{"compound": "Cu2AlFeS4 (copper aluminum iron sulfide)", "space_group": "I-4, no. 82", "method": "GGA-PBEsol", "theoretical band gap [eV]": 0.00}
{"compound": "Ti4Cd2SiC", "space_group": "P2/m, no. 10", "system": "superlattice with 1/1 periodicity", "method": "LDA", "theoretical band gap [eV]": 0.00}
{"compound": "ordered Sn0.5Ge0.5O2", "space_group": "Cmmm, no. 65", "system": "superlattice with 1/1 periodicity", "method": "r²SCAN", "remark": "doubtful: two programs disagree under PBEsol", "theoretical band gap [eV]": 1.77}
{"compound": "CdCaSi2O6", "space_group": "P4/mmm, no. 123", "system": "superlattice with 1/1 periodicity", "method": "RS-DDH", "theoretical band gap [eV]": 5.11}
{"compound": "CrFePt6", "space_group": "Pmma", "system": "2 + 2 superlattice", "method": "WC", "theoretical band gap [eV]": 0.00}
{"compound": "rock-salt ZnO", "method": "r²SCAN-L", "theoretical band gap [eV]": 1.09, "expt.": "ZnO (hexagonal): band gap 3.3 eV (298 K, direct, approximate)"}
{"compound": "Bi2Sn2Te3Se3", "space_group": "P-1, no. 2", "system": "superlattice with 2/2 periodicity", "method": "r²SCAN+rVV10", "theoretical band gap [eV]": 0.00}
{"compound": "Pb4Ca2Te3Se3", "space_group": "Pmmn, no. 59", "system": "superlattice with 2/2 periodicity", "method": "HSE", "theoretical band gap [eV]": 1.38}
{"compound": "ordered Ta0.5Nb0.5Ir3", "space_group": "P-6m2, no. 187", "system": "superlattice with 1/1 periodicity", "method": "HSE12", "theoretical band gap [eV]": 0.00}
{"compound": "PbZnSe2 (lead zinc selenide)", "system": "two-dimensional structure", "method": "HSEsol", "theoretical band gap [eV]": 1.08}
{"compound": "CsKAu2Cl8 (cesium potassium gold chloride)", "space_group": "C2, no. 5", "system": "superlattice with 1/1 periodicity", "method": "DD-PBE0", "theoretical band gap [eV]": 4.72}
{"compound": "Mo-Co-Ni compound Mo2CoNi", "space_group": "Pmm2, no. 25", "method": "AM05", "theoretical band gap [eV]": 0.00}